Simulation summary

Fe7Co (Fm-3m, cubic) / LDA (VWN) (remark: doubtful) / magnetization M 0.00 μB per atom